Formula, Space group, System, Method, Tensile surface stress τ averaged over in-plane directions [N/m]
AgMn4O8, I4/m, "(100) surface, ending in half a plane of Ag over O", r2SCAN meta-GGA, 1.0
K3Mn2O8, R-3m, "(0001) surface, ending in K over 3 O", r2SCAN meta-GGA, 0.2